Calculated properties

crystal  space group  case  method  remark  result
Ta$_{3}$VO$_{10}$  Pm  +3% (001) biaxial strain, out-of-plane dimension fixed  DFT (r2SCAN)  doubtful  directionally averaged hole effective mass (harmonic mean) 2.895 m0
ordered Al$_{0.25}$Ga$_{0.75}$P  P$\bar{4}$3m  +2.4% (001) biaxial strain, out-of-plane dimension fixed  DFT (PBEsol)  -  directionally averaged hole effective mass (harmonic mean) 0.221 m0; energy relative to the unstrained structure 12.92 meV/atom; direction-averaged in-plane stress σ$_{ip}$ (positive for tension) 4.217 GPa